First-principles data

Formula & Space group & Case & Theory & Remark & Result \\
\hline
Hf2S (dihafnium sulfide) & P63/mmc, No. 194 & r2SCAN-relaxed structure & r2SCAN + SOC & - & product ρλ of resistivity and mean free path (constant mean free path, along a) 24.0 ×10⁻¹⁶ Ω m²; product ρλ of resistivity and mean free path (constant mean free path, along c) 26.1 ×10⁻¹⁶ Ω m²; product ρλ of resistivity and mean free path (constant mean free path, from the conductivity's mean over directions) 24.6 ×10⁻¹⁶ Ω m² \\
AsH(SH) + H channel of gas-phase AsH2(SH) dissociation & - & - & r2SCAN-D4//ωB97X-D3(BJ) & not checked against measurements & bond dissociation energy at 0 K 2.77 eV \\
gaseous AlH3(NCMe) & - & name: (acetonitrile)trihydridoaluminium & CCSD(T)//ωB97X-D3(BJ) & not checked against measurements & vertical ionization energy 9.79 eV; adiabatic ionization energy 8.59 eV; adiabatic electron affinity 0.48 eV; anion vertical detachment energy 1.81 eV \\
interstitial Na in amorphous WO3 & - & net charge +1, mean of the cells & HSE06 on r2SCAN geometries & not checked against measurements; a learned potential made the glass & barrier to migrate 10 Å from its lowest site 0.70 eV \\
In-Ga-O in the amorphous phase (In:Ga at. ratio 1:2) & - & O atom (bonded to 3 Ga at 1.85 to 1.96 Å), sample 2, generated by quenching, no defect introduced & r²SCAN & such values missed their lab check; a learned potential made the glass & quadrupole coupling C_Q of ¹⁷O 4.90 MHz; field-gradient asymmetry η 0.60 \\
3R-molybdenum(IV) sulfide & R3m, No. 160 & point defect Si_i, best-case growth conditions for incorporation, μ_Si = -0.26 eV with the elemental standard state as zero & r2SCAN+rVV10 with HSE06 band edges & a lower state may be missing; not checked against measurements & formation energy with Fermi level at valence band top (charge +2) 1.84 eV; formation energy with Fermi level at valence band top (charge +1) 2.98 eV; formation energy with Fermi level at valence band top (charge 0) 4.02 eV; formation energy with Fermi level in mid gap 3.27 eV \\
surface-hydroxylated m-HfO2(-111) (2.3 OH_t and 2.3 OH_br per nm²) & - & O atom (in C9H21O3Ti; bonded to C and Ti) of the adsorbed product of the step O-H* + Ti(OiPr)4 → O-Ti(OiPr)3* + iPrOH, at a coverage of 0.76/nm² & HSE06 ΔSCF on r2SCAN+rVV10 geometries & not checked against measurements; the product may have lower forms & core-level O 1s binding-energy shift (relative to O bonded to C and Ti in gaseous Ti(OiPr)4) -0.28 eV \\
interstitial H in a TaC(001)/m-HfO2(001)/TaC(001) stack & - & in HfO2 (monoclinic), d = 9.1 Å from the outer electrode plane at interface 1, 7.5x10^13 cm^-2 & LAK & one site in one model; only one void was searched; not checked against measurements & formation energy at the electrode's Fermi level (against H2 molecules) 0.60 eV \\
bare copper(111) & - & reaction Ru(EtCp)2 → C14H17Ru* + H* (by C-H scission; Ru(EtCp)2 = bis(ethylcyclopentadienyl)ruthenium) at a full inhibitor layer of 1-hexyne (bound by BuCCH → C6H9* + ½ H2; 6.1 per nm²), less one molecule per cell,, 1.48 nm² supercell, gas pressure 10 Pa & transition-state theory on optB88-vdW//r2SCAN+rVV10 & not checked against measurements; assumes that the H is carried off; the inhibitors move aside, over an unknown barrier; with estimated vibrations & log10 of the net rate per site in s⁻¹, ignoring competing reactions (150 °C) -19.9; log10 of the net rate per site in s⁻¹, ignoring competing reactions (250 °C) -16.2; log10 of the net rate per site in s⁻¹, ignoring competing reactions (350 °C) -13.7 \\
the reaction Si3H8* → SiH3SiH2SiH2* + H* on Si-terminated C54-TiSi2(111) precovered with 8.8 Si per nm² & - & 1.36 nm² cell & harmonic transition-state theory on rev-vdW-DF2 & this method missed its lab check on clean surfaces' barriers & log10 of the forward rate constant in s⁻¹ (200 °C) 4.0; log10 of the forward rate constant in s⁻¹ (300 °C) 5.3; log10 of the forward rate constant in s⁻¹ (400 °C) 6.3; log10 of the backward rate constant in s⁻¹ (300 °C, per site at unit coverages) 0.8; log10 of the reaction probability per collision from the gas (300 °C) -7.1 \\
intermediate in the insertion reaction MoO2I2 + SiCl2 → MoO2(SiCl2I)I in the gas phase & - & singlet, with both the reactant and the product bonds & ωB97X-D3(BJ) & - & entropy at 298 K and 1 bar relative to the separated reactants -174.5 J/(mol K); total Hirshfeld charge on the first reactant's atoms -0.09 e \\
Si (silicon) & - & (N_i–Sn_Si) defect complex, charge 0, spin 1/2, about Cs symmetry, nucleus: Si with 4 Si at 2.29 to 2.36 Å, 2.29 Å from the atom with the most spin, mean of 2 alike & r2SCAN on HSE06 geometries & sensitive to the k-mesh & net spin on the atom (in its Voronoi cell) 0.024 electrons \\